First-principles data

Formula; Space group; Case; Functional; Remark; Result
Ge_i in amorphous Ta50Si20N30; -; starting positions at the largest voids, after relaxation, mean over sites; DFT (r2SCAN); "not checked against measurements; a learned potential made the glass; the glass settled further at some sites"; solution energy (against bulk Ge) 0.89 eV
Rh; Fm-3m, cubic; (111) cleavage with Pt replacing Rh atoms at the fracture plane, Γ_Pt = 4.0 nm⁻² (1 per 4 primitive 2D cells), cell charge q = 0, cleaved between atomic planes spaced by 2.19 Å; RPBE on rescaled r2SCAN geometries; "not checked against measurements; may be of another magnetic state"; relaxed work of separation (both faces together) 3.44 J/m²
lone Nb adatom on stepped Ir(111) at the B step (triangular microfacet); -; -; DFT-PBEsol; the same calculation in r2SCAN+rVV10 missed its lab check on barriers; "hopping barrier on the upper terrace 0.484 eV; hopping barrier along the step's foot 0.736 eV; barrier for descending the step by a hop, from its upper edge 0.838 eV; Ehrlich-Schwoebel barrier by a hop (descent saddle less terrace saddle) 0.463 eV; barrier for descending the step by exchange, from its upper edge 0.501 eV; Ehrlich-Schwoebel barrier by exchange (descent saddle less terrace saddle) 0.125 eV"
4H-SiC; P63mc, hexagonal; Cd dopant on a Si site, 4H phase, 1×10²⁰ defects/cm³ on Si h sites, +1 charge state, spin moment 3 μB each, excluding scattering by free carriers, isotropic average; HSE06 (partly with r2SCAN force constants) + T-matrix and Boltzmann transport; "the same calculation in r2SCAN missed its lab check on dopants that give free carriers; the defect's scattering is probably a little low; leaves out scattering by the defect's spin or reorientation; from a small supercell, whose images affect the defect strongly"; lattice thermal conductivity at 300 K (with only the defect's force-constant change) 236 W/(m K)
loss of one H atom from adsorbed CH3CH(CH3)OH to the Ru(0001) surface, leaving CH3CH(CH2)OH* and H*, at an oxygen precoverage of 9.8 atoms per nm²; -; 1.02 nm² surface supercell; rev-vdW-DF2; "this method missed its lab check on clean surfaces' barriers; the barrier may be too high, as the path starts above the reactants' lowest state; any barrier to entering the layer is left out"; energy of the transition state relative to the gas-phase reactant -0.24 eV
a parallel bilayer of MgCl2 on ZrS2 midway between AbC AbC and AbC BcA stacking; -; sites lettered from the bottom, anions in capitals, strained to a common lattice; HSE06-D3(BJ) on r2SCAN+rVV10 geometries; "not checked against measurements; sensitive to the layer spacing, which this method didn't relax"; energy relative to AbC AbC stacking 20.06 meV per unit cell
reaction Cu(cyclo[CCH2CH2CHCHCH2CH2CH])* → Cu* + cyclo[CCH2CH2CHCHCH2CH2CH]* on Al/Cu-terminated θ-CuAl2(101); -; -; r2SCAN+rVV10//rev-vdW-DF2; "the same calculation in rev-vdW-DF2 missed its lab check; the saddle has no imaginary mode on a rigid slab; the saddle is mainly another motion than the bond's breaking"; activation barrier from the adsorbed reactant 0.19 eV
ordered Hf0.5Zr0.5O2; Pc, monoclinic; pair made of a Sc dopant on a Hf site and a Ti dopant on a Hf site, polar orthorhombic phase, alternating Hf/Zr (001) layers, charge state -1; DFT (r2SCAN); -; "Bader charge of O (one atom 2.9 Å from the defect's centre) -1.36 e; Bader charge of O (one atom 3.0 Å from the defect's centre) -1.33 e; Bader charge of O (one atom 3.1 Å from the defect's centre) -1.28 e; Bader charge of Zr (one atom 3.3 Å from the defect's centre) 2.66 e; Bader charge of O (one atom 3.7 Å from the defect's centre) -1.31 e; Bader charge of O (one atom 3.8 Å from the defect's centre) -1.33 e"
gaseous Si(NSi2H6); -; name: (disilylamido)silicon; binary-encounter-Bethe (BEB) theory on G0W0 levels//ωB97X-D3(BJ); not checked against measurements; "total electron-impact ionization cross section at 50 eV 14.6 Å²; total electron-impact ionization cross section at 70 eV 14.6 Å²; total electron-impact ionization cross section at 100 eV 13.6 Å²; total electron-impact ionization cross section at 200 eV 10.1 Å²; total electron-impact ionization cross section at 500 eV 5.60 Å²; total electron-impact ionization cross section at 1000 eV 3.32 Å²"
restructured a-SiO2 with OH groups after adsorption of 1.4 HF molecules per nm²; -; reaction HF(g) → HF(surface, split or whole), surface unit cell of 1.45 nm²; (RPA+rSE)@PBEsol//r2SCAN+rVV10; "not checked against measurements; a rebuilt layer, which a real surface needn't reach; one patch of a glass that a learned potential made"; mean reaction energy (from zero up to this coverage) -1.17 eV
bare Ti(0001) surface; -; ordered monolayer of the amine C12H27N (R-NH2 → RNH2*, R = dodecyl), packing density 3.85 molecules/nm², 2 per supercell; r2SCAN+rVV10 on rev-vdW-DF2 geometries; "this kind of calculation missed its lab check; r2SCAN+rVV10's magnetism here may be an artefact; such changes were mostly too negative; without spin, though the layer may be magnetic"; change in work function on coating -2.62 eV
monoclinic ZrO2; P21/c, monoclinic; pair made of a La dopant on a Zr site and a Ti dopant on a Zr site, charge 0, spin 1/2, about C1 symmetry, nucleus: Zr with 7 O at 2.01 to 2.35 Å, 2.16 Å from the atom with the most spin; DD-PBE0 on HSE06 geometries; "a lower, rearranged state exists; the isotropic part lacks core polarization"; axial ⁹¹Zr hyperfine coupling b (A∥ = a + 2b) -0.85 MHz
near-interface Ga vacancy, SiO2 on the polar faces of GaN; -; 3.9 Å into the GaN from interface 2, the N face, (000-1), of GaN against SiO2, at a site bonded to 4 N, Fermi level at the VBM of GaN, against α-Ga; DFT (r2SCAN); "one site in one model; not converged with the cell's size; an unsure charge correction; not checked against measurements"; formation energy (charge -3) 11.14 eV
amorphous In-Ga-Zn oxide (In:Ga:Zn = 2:3:1); -; "In atom (bonded to 5 O; 3.42 Å from the defect) at an O vacancy with one H 2.5 Å away (charge -1; as H on metal; the missing O was bonded to 2 Ga and 1 Zn; the metals nearest to the vacant site are Ga at 1.4 Å, Zn at 1.6 Å, Ga at 2.9 Å, Ga at 3.4 Å and Zn at 3.4 Å)"; DFT (r2SCAN); "such values missed their lab check, which had only other elements; a learned potential made the glass; metals trap two of the electrons, and in HSE06 such forms are almost never as stable as charge +1"; "quadrupole coupling C_Q of ¹¹⁵In -388 MHz; field-gradient asymmetry η 0.87"
amorphous In-Zn oxide (In:Zn = 5:1); -; nearest metal to an H on metal at interstitial H (charge -1); LAK on r2SCAN geometries; "such values missed their lab check; a learned potential made the glass; some sites include a lasting rearrangement of the glass; most sites probably have a lower form"; "size of the quadrupole coupling C_Q of ⁶⁷Zn (mean over 5 sites where that is Zn) 16.2 MHz; size of the quadrupole coupling C_Q of ⁶⁷Zn (lowest of 5 sites where that is Zn) 12.4 MHz; size of the quadrupole coupling C_Q of ⁶⁷Zn (highest of 5 sites where that is Zn) 19.6 MHz; scatter (1σ) of the size of the quadrupole coupling C_Q of ⁶⁷Zn (over 5 sites where that is Zn) 3.1 MHz"
Cl* on Si-terminated IrSi(011) (b < a < c) pre-covered with 7.6 Si nm⁻²; -; 1.57 nm² surface supercell; rev-vdW-DF2; the surface itself rearranges; shortest bond from adsorbate Cl to surface Si 2.09 Å